Calculated properties

1. TiSi2 (Fddd), randomly placed Al atoms on Si sites, 6.2 per 100 lattice sites, or 9% of the Si sites: DFT (PBEsol) minimum Al–Al nearest-neighbor distance 2.62 Å, closest Al···Ti contact 2.57 Å, closest Al···Si contact 2.53 Å, minimum Ti–Ti nearest-neighbor distance 3.03 Å, closest Ti···Si contact 2.49 Å, minimum Si–Si nearest-neighbor distance 2.49 Å